Computed values

wurtzite gallium nitride (P6₃mc), Ru_{Ga} center, charge 0, spin 1/2, about Cs symmetry, nucleus: Ga with 4 N at 1.95 to 1.96 Å, 3.24 Å from the atom with the most spin, mean of 2 alike / r2SCAN on HSE06 geometries / quadrupole coupling eQVzz/h of ⁶⁹Ga 4.57 MHz / net spin on the atom (in its Voronoi cell) 0.005 electrons